{"formula": "Bi2Sb2SeTe5", "sg": "C2/m", "case": "sheet, 2 layers", "xc": "HSE06@PBE", "theoretical Eg^dir [eV]": 0.648}
{"formula": "B₃As₂Sb", "sg": "P3m1, #156", "xc": "WC", "theoretical Eg^dir [eV]": 1.554}